Crystal; System; Functional; Remark; Result
polar o-phase (Pca21) ZrO2 (001) film with 3 layers of metal ions and vacuum on both sides; polar axis c, with 1 × (F⁻ added on the positive face and O replaced by F on the negative face) per 27 Å² cell; r2SCAN on r2SCAN+rVV10 geometries; "not checked against measurements; rough, as the bare film leaves this phase"; surface charge-pair formation energy E_f with respect to the clean film (per pair, HF in, H2O out, favorable if negative) -1.434 eV
free-standing (110) slab of tetragonal (P42/nmc) HfO2 with 6 cation layers; indexed on a 3.6 × 3.6 × 5.2 Å cell, with 1 × (O replaced by 2 F) on each face per 26 Å² cell; r2SCAN on r2SCAN+rVV10 geometries; "not checked against measurements; it may have no barrier to the lower form; the bare film was held to its symmetry; only metastable"; reaction energy ΔEr of the pristine film with HF, releasing H2O, per O replaced by 2 F (negative if favourable) -2.721 eV
polar o-phase (Pca21) Hf0.5Zr0.5O2 (001) film with 6 layers of metal ions and vacuum on both sides; polar axis c, Hf and Zr in alternate planes, with 1 × (F⁻ added on the positive face and O replaced by F on the negative face) per 26 Å² cell; HSE06 on r2SCAN+rVV10 geometries; "not checked against measurements; rough, as the bare film leaves this phase"; surface charge-pair formation energy E_f with respect to the clean film (per pair, HF in, H2O out, favorable if negative) -1.378 eV